We ran ωB97M-V//r2SCAN+rVV10 on the etch step (*Si)2(*SiH)SiH + HCl(g) → (*Si)(*SiH)SiHCl + *SiH (HCl breaking the Si-Si back bond) on H-terminated Si(100)-(2×1), one H per dimer atom (surface unit cell of 1.18 nm²) (remark: not checked against measurements) and found that its E_ads before reaction (negative = bound) is -0.19 eV and its reaction energy relative to the separated reactants is -0.28 eV.
When the reaction NH3(g) → NH2* + H* (dissociative adsorption) at neighbouring atoms of two dimers in one row (bare Ge and bare Ge) on 2×1 reconstruction of the clean Ge(001) surface (surface cell area 2.56 nm²) is calculated with HSE06-D3(BJ)//r2SCAN+rVV10 (remark: not checked against measurements), the E_ads before reaction (negative = bound) is -1.20 eV and the reaction energy from separated reactants to product is -0.69 eV.
We ran ωB97M-V//r2SCAN+rVV10 on the ligand transfer F* + Hhfac → hfac* + HF, which hands hfac to a top Si atom (originally bonded to 3 O and 1 F) on α-cristobalite SiO2(101) with 4.9 F per nm² (1.63 nm² cell) (remark: not checked against measurements) and found that its E_ads before reaction (negative = bound) is -0.52 eV, its energy change of reaction, separated reactants to products after desorption is 0.67 eV, its energy of the adsorbed products relative to the separated reactants, before desorption is 0.61 eV, its ΔE_des of the gaseous product is 0.05 eV and its ΔE_rxn (separated reactants → separated products, lowest-energy surface configuration found) is 0.48 eV.
When the ligand transfer F* + AlCl(CH3)2 → CH3* + AlFCl(CH3), which hands CH3 to a top Al atom (originally bonded to 5 F) on amorphous AlF₃ (surface unit cell of 1.39 nm²) is calculated with ωB97M-V//r2SCAN+rVV10 (remark: not checked against measurements; one site of one small amorphous model), the E_ads before reaction (negative = bound) is -2.07 eV, the energy change of reaction, separated reactants to products after desorption is -0.10 eV, the energy of the adsorbed products relative to the separated reactants, before desorption is -1.85 eV and the ΔE_des of the gaseous product is 1.75 eV.
We ran rev-vdW-DF2//r2SCAN+rVV10 on the reaction SiHCl3(g) → SiHCl2* + Cl* (dissociative adsorption) at the two atoms of one dimer (bare Ge and bare Ge) on H-terminated Si₀.₇₅Ge₀.₂₅(001)-(2×1) apart from the reaction site, pseudomorphically strained to Si (−1.0%) (surface cell area 2.36 nm²) (remark: not checked against measurements; one random arrangement of the alloy) and found that its E_ads before reaction (negative = bound) is -0.39 eV and its reaction energy from separated reactants to product is -1.44 eV.
When the reaction N-H* + HfCl4 → N-HfCl3* + HCl (first ligand exchange) on amorphous Si3N4 with 4.3 NH2 and 4.3 NH per nm² (1.16 nm² cell) is calculated with rev-vdW-DF2//r2SCAN+rVV10 (remark: not checked against measurements; one patch of a glass that a learned potential made), the E_ads before reaction (negative = bound) is -1.84 eV.
We ran HSE06-D3(BJ)//r2SCAN+rVV10 on the reaction PH3(g) → PH2* + H* (dissociative adsorption; PH2 goes to the Si atom and H to the Ge atom) at neighbouring atoms of two dimers in one row (bare Si and bare Ge) on 2×1 reconstruction of the clean Si(001) surface (surface cell area 2.36 nm²) (remark: not checked against measurements) and found that its E_ads before reaction (negative = bound) is -1.40 eV.
We ran HSE06-D3(BJ)//r2SCAN+rVV10 on the ligand transfer F* + Si(CH3)4 → CH3* + SiF(CH3)3, which hands CH3 to a top Ca atom (originally bonded to 7 F) on CaF₂ (111) (surface unit cell of 1.52 nm²) (remark: not checked against measurements) and found that its E_ads before reaction (negative = bound) is -0.47 eV, its energy change of reaction, separated reactants to products after desorption is 1.50 eV, its energy of the adsorbed products relative to the separated reactants, before desorption is 0.94 eV and its ΔE_des of the gaseous product is 0.56 eV.
When the ligand transfer F* + HCl → Cl* + HF, which hands Cl to a top Al atom (originally bonded to 2 O and 2 F) on a-Al₂O₃ surface, F surface density 7.2 nm⁻² (surface unit cell of 1.11 nm²) is calculated with ωB97M-V//r2SCAN+rVV10 (remark: not checked against measurements; one patch of a glass that a learned potential made; the surface is metastable, as it has a lower form), the E_ads before reaction (negative = bound) is -0.58 eV, the energy change of reaction, separated reactants to products after desorption is 0.21 eV, the energy of the adsorbed products relative to the separated reactants, before desorption is -0.24 eV and the ΔE_des of the gaseous product is 0.45 eV.
We ran rev-vdW-DF2//r2SCAN+rVV10 on the etch step F2(g) → F (on 1 In and 1 O) + F (on 2 In) (F2 breaking its F-F bond) on clean (111) face of In₂O₃ in the bixbyite structure (1.78 nm² supercell) (remark: not checked against measurements) and found that its adsorption energy E_ads before reaction (negative = exothermic) is -0.50 eV and its product energy relative to the separated reactants is -2.66 eV.
When the reaction Ga(CH3)3(g) → Ga(CH3)2* + CH3* (dissociative adsorption; Ga(CH3)2 goes to the P atom and CH3 to the In atom) at the two atoms of one dimer (bare In and bare P) on clean InP(001) with the (2×4) mixed-dimer reconstruction (surface cell area 2.77 nm²) is calculated with r2SCAN+rVV10 (remark: not checked against measurements), the E_ads before reaction (negative = bound) is -0.86 eV and the reaction energy from separated reactants to product is -1.16 eV.
When the reaction PH3(g) → PH2* + H* (dissociative adsorption; PH2 goes to the Ga atom and H to the As atom) at two bonded surface atoms (bare Ga and bare As) on In₀.₅Ga₀.₅As(110) surface without adsorbates (surface cell area 1.46 nm²) is calculated with HSE06-D3(BJ)//r2SCAN+rVV10 (remark: not checked against measurements; one random arrangement of the alloy), the E_ads before reaction (negative = bound) is -0.90 eV and the reaction energy from separated reactants to product is -0.66 eV.
We ran r2SCAN+rVV10 on the reaction SiH4(g) → SiH3* + H* (dissociative adsorption; SiH3 goes to the As atom and H to the Ga atom) at a threefold atom at the trench's edge and the dimer atom that it bears (bare Ga and bare As) on clean GaAs(001)-β2(2×4) (surface cell area 2.55 nm²) (remark: not checked against measurements) and found that its E_ads before reaction (negative = bound) is -0.34 eV and its reaction energy from separated reactants to product is -0.70 eV.
We ran r2SCAN+rVV10 on the reaction Hf(NMe2)4 → Hf(NMe2)3* + NMe2* (dissociative adsorption) on bare hexagonal La2O3(0001) (surface cell area 1.20 nm²) (remark: not checked against measurements) and found that its E_ads before reaction (negative = bound) is -2.66 eV, its reaction energy from separated reactants to product is -1.65 eV and its energy of reaction from isolated reactants to product, at the best site identified is -1.86 eV.
When the reaction AsH3(g) → AsH2* + H* (dissociative adsorption) at the two atoms of one dimer (bare Si and bare Si) on clean Si(001)-(2×1) with a single substitutional As in the top layer, at the nearest equivalent site not directly bonded to the reaction site (surface cell area 2.36 nm²) is calculated with HSE06-D3(BJ)//r2SCAN+rVV10 (remark: not checked against measurements; the adsorbed state is at another site), the E_ads before reaction (negative = bound) is -1.22 eV.
We ran RPBE//r2SCAN+rVV10 on the reaction O-H* + WF6 → O-WF5* + HF (first ligand exchange) on hydroxylated monoclinic HfO2(001), with 7.6 bridging OH per nm² (1.06 nm² surface cell) (remark: not checked against measurements) and found that its adsorption energy E_ads of the reactant (negative = exothermic) is 0.22 eV and its reaction energy ΔE at the best site sampled, with reactants and products at infinite separation is 0.09 eV.
We ran r2SCAN+rVV10 on the reaction N-H* + MoO2Cl2 → N-MoO2Cl* + HCl (first ligand exchange) on GaN(10-10), with one NH2 on each top Ga and one H on each top N (0.99 nm² cell) (remark: not checked against measurements) and found that its E_ads before reaction (negative = bound) is -1.74 eV, its energy change on going from the separated reactants to the separated products is -0.18 eV, its overall reaction energy at the best site found, separated reactants to separated products is -0.52 eV, its E(adsorbed products) − E(separated reactants), before desorption is -1.72 eV and its energy of desorption of the gaseous product is 1.54 eV.